DFT results

With r2SCAN+rVV10, we obtain for the reaction PCl2* → PCl* + Cl* (decomposition of an adsorbed fragment; the group's Cl moves to a surface Si atom that is two bonds from its site, and its P atom bonds to a surface Si atom that is bonded to its site) at the two atoms of one dimer (Si-PCl2 and Si-Cl) on otherwise adsorbate-free Si0.5Ge0.5(001) 2×1 surface, epitaxially strained to Si (−2.0%) (surface cell area 2.36 nm²) (remark: a state with two lone dangling bonds may have a lower, spin-polarized form; its electronic state is in doubt; one random arrangement of the alloy; other bonds change too) a zero-point energy correction to the reaction energy of 0.01 eV.